Fe2AsI (R3m) | SCAN (remark: doubtful: it includes the strain energy of another functional's geometry) | E_form: 0.13 eV atom⁻¹
PbSn2ZnS4 (P2/m) | PET-OMAD-S (machine-learned potential) | E_form: -0.44 eV atom⁻¹